{"formula": "TbAs(100)/NaBr(100) interface, lattice match 2", "xc": "r²SCAN+rVV10", "shortest distance across the interface [Å]": 3.20, "interface dipole Δ [eV]": 0.548}
{"formula": "cubic La2O3(110)/SrTiO3(110) junction", "xc": "r²SCAN+rVV10 with HSE06 band edges", "valence band offset ΔE_v (positive if lower in SrTiO3) [eV]": -0.121, "conduction band offset ΔE_c (positive if lower in SrTiO3) [eV]": 1.45}
{"formula": "orthorhombic TiNbB2", "sg": "Amm2, #38", "xc": "DFT (r2SCAN)", "exothermicity of the reaction with Mg(s) [eV per Mg atom]": 0.00, "first-stage gravimetric Mg uptake capacity [%]": 0.0}
{"formula": "double-layer LiAuI4", "xc": "r²SCAN+rVV10", "W_sep [J m-2]": 0.256, "interlayer sliding stiffness [GPa/nm]": 17.0, "interlayer gap measured between outermost atom centers [Å]": 2.86}
{"formula": "RuAs2(010)/La4Ti3O12(01-12) interface", "xc": "r²SCAN+rVV10", "ideal work of separation [J m-2]": 0.818, "shortest distance across the interface [Å]": 1.79, "interface dipole Δ [eV]": 2.54}
{"formula": "tetragonal Na3CuTa4O12(211) slab", "sg": "P-4m2, #115", "xc": "DFT (r2SCAN)", "remark": "perhaps lowered by a distortion", "surface energy σ [J m-2]": 1.40}
{"formula": "Pm-3m PrCd(100) on Fm-3m KF(100)", "xc": "r²SCAN+rVV10", "shortest distance across the interface [Å]": 2.62, "interface dipole Δ [eV]": 3.31}
{"formula": "orthorhombic Ti3GaC", "sg": "Cmcm, #63", "xc": "DFT (r2SCAN)", "heat of formation [eV per atom]": -0.76}